Compound, Symmetry, Theory, Result
CoMoO3(SeO3)·H2O, #2, r²SCAN+U, hole band mass in a direction inclined at 10° to [100] 6.9 m0; m*h (5° off [111]) 24 m0
WPt5Zn4, #123, r2SCAN meta-GGA, real permittivity ε′ at 633 nm -7.9; imaginary relative permittivity (2nk) at 633 nm 21
MgZrGaAl, #47, r2SCAN meta-GGA, per-atom electron population of the occupied Al(3p) states 2.4; centroid of the occupied Al 3p PDOS (EF = 0) -3.21 eV
Ni7Sn, Fm-3m, r2SCAN meta-GGA, V/N 11.6 Å³/atom
Sc4InSnC2, #187, r2SCAN meta-GGA, plasma frequency 4.36 eV; r.m.s. Fermi speed 8.63 ×10⁵ m/s; ρ0λ product 23.6 ×10⁻¹⁶ Ω m²; lowest plasma frequency ωp 0.30 eV; plasma frequency along the direction where it is highest 5.33 eV; ρλ along the most favorable axis 15.7 ×10⁻¹⁶ Ω m²
Ti4Cr2Ge5, #72, r2SCAN meta-GGA, nearest-neighbour Cr–Ge distance 2.50 angstrom; nearest-neighbour Ti–Ge distance 2.50 angstrom; smallest germanium–germanium separation d_min 2.54 angstrom
Ti2NbGa, Cmcm, r2SCAN meta-GGA, resistivity–mean free path product along the worst axis 15.6 ×10⁻¹⁶ Ω m²
α-AgSbS2, #15, r2SCAN meta-GGA, energy separation ΔE to the next valence band 0.09 eV